Calculated properties

PBEsol predicts that Pd2LiBi (110) [P4/mmm] (7.2 Å thick) has a mean density of states in a window of roughly ±0.2 eV centred on EF of 0.546 states/eV per atom.

r2SCAN gives a neutral Si vacancy (site 3 of 4) in TiTaSi4 [Amm2] (30-atom cell) a mean density of states in a window of roughly ±0.4 eV centred on EF of 0.285 states/eV per atom.

MACE-MPA-0+D3(BJ) (machine-learned potential) predicts that a two-dimensional crystal of Sb2SSeTe [R3m] (2-layer slab) has a cleaving energy of 0.49 J/m^2.

HSE06@PBE gives the (110) surface of Cd2ZnTe3 [Cmc21] (8.8 Å film) an electron affinity χ of 3.34 eV.

PBEsol predicts that orthorhombic zinc monoantimonide (010) (7.7 Å thick) has an average nearest-neighbour interatomic distance of 2.571 Å, a slab thickness between the outermost nuclei of 5.711 Å and a shortest interatomic distance of 2.537 Å.

PBE predicts that alpha-PbO2-type germanium(IV) oxide (001) (7.2 Å thick) has an ionization potential (IP) of 7.57 eV.

PBEsol predicts that a neutral Sn-on-Ge antisite (SnGe) (site 1 of 7) in Sn4Ge7Si [P3m1] (36-atom supercell, referenced to the pure elements) has a formation enthalpy of 0.27 eV.

PBEsol gives a (110)-oriented slab of KHg2 (t ≈ 11 Å, outermost Hg atoms replaced with In) a mean density of states in a window of roughly ±0.2 eV centred on EF of 0.566 states/eV per atom.

PBEsol gives the (11-20) surface of PtSTe [P3m1] (3.8 Å film) a surface energy σ of 0.64 J/m^2.

PBEsol predicts that ellisite (Tl3AsS3) [R3m] has a max. Γ phonon freq. (computed cell) of 343.0 cm-1.

B3LYP gives CdHg7Zn2Te10 [P1] (remark: doubtful: it includes the strain energy of another functional's geometry) a mixing energy relative to Cd4ZnTe5 and Hg4ZnTe5 in the Cm structure of -0.379 meV per atom.

PBE gives IrMoO5 (010) [Amm2] (3.9 Å thick) an average nearest-neighbour interatomic distance of 1.868 Å, a slab thickness between the outermost nuclei of 3.327 Å and a shortest interatomic distance of 1.795 Å.